Computed values

Within DFT-r2SCAN, a (11-22) slab of Ca6FeN5 (P6_3/mcm) (terminated by N (out of Ca2N) over N, half a plane of Fe, Ca, 2 Ca, 2 Ca (out of Ca2N) and N) is found to have an outward relaxation of surface N atoms relative to the slab center of -0.42 Å.
A (10-1) slab of Ti6C3N2 (C2/m) (terminated by Ti over Ti4C3N2) was studied in DFT-r2SCAN, where its outward relaxation of surface Ti atoms relative to the slab center equals -0.15 Å.
Within DFT-r2SCAN, a (010) slab of Mn2B3 (Cmcm) (terminated by Mn over B) is found to have an outward relaxation of surface Mn atoms relative to the slab center of 0.01 Å.
A (100) slab of columbite-type nickel niobate (terminated by O over Nb) was studied in r²SCAN+U, where its outward relaxation of surface O atoms relative to the slab center equals 0.03 Å.
A (103) slab of HfVGe (I4/mmm) (terminated by half a plane of V over Ge) was studied in DFT-r2SCAN, where its outward relaxation of surface V atoms relative to the slab center equals -0.07 Å.
A (110) slab of Mg6Ge2Si (Immm) (terminated by 3 Mg over Ge2Si) was studied in DFT-r2SCAN, where its outward relaxation of surface Mg atoms relative to the slab center equals -0.18 Å.
A (10-11) slab of MoRu3 (P6_3/mmc) (terminated by MoRu over 2 Ru) was studied in DFT-r2SCAN, where its outward relaxation of surface Ru atoms relative to the slab center equals -0.19 Å and its outward relaxation of surface Mo atoms relative to the slab center equals -0.24 Å.
The (001) surface of Tb2Si2O7 (P-1) (ending in O over O, O and Si) was studied in DFT-r2SCAN, where its outward relaxation of surface O atoms relative to the slab center equals -0.38 Å.
Within DFT-r2SCAN, a (01-12) slab of μ-Mo6Fe7 (terminated by Mo2Fe2 over Fe, Mo, Fe, Mo, Fe, Mo2Fe2 and MoFe2) is found to have an outward relaxation of surface Mo atoms relative to the slab center of -0.29 Å and an outward relaxation of surface Fe atoms relative to the slab center of 0.07 Å.
Within DFT-r2SCAN, a (11-20) slab of Lu2In (P6_3/mmc) (terminated by Lu2In over Lu2In) is found to have an outward relaxation of surface In atoms relative to the slab center of -0.04 Å.
Within DFT-r2SCAN, a (112) slab of Ag6GeO4(SO4) (I4_1/amd) (terminated by Ag over O) is found to have an outward relaxation of surface Ag atoms relative to the slab center of -0.49 Å.
A (010) slab of Zr2Ga3 (Fdd2) (terminated by half a plane of Ga over Zr) was studied in DFT-r2SCAN, where its outward relaxation of surface Ga atoms relative to the slab center equals -0.01 Å.